We ran HSE on the (Mg_Si–Vac_Si) defect complex in 4H-SiC (4H polytype, charge +1, spin 3/2, on the quasi-cubic site of Si and the quasi-cubic site of Si, about C1 symmetry, nucleus: C with 3 Si at 1.85 to 1.87 Å and 1 Mg at 2.20 Å, 3.06 Å from the atom with the most spin) (remark: a state with opposed spins is lower; the ground state is unsure) and found that its principal ¹³C hyperfine coupling constant of smallest magnitude is 0.95 MHz, its middle principal component of the carbon-13 HFC tensor (ordered by magnitude) is 2.02 MHz, its ¹³C hyperfine principal value Azz (largest in magnitude) is 51.6 MHz and its core contribution to A_iso(¹³C) is -19.6 MHz.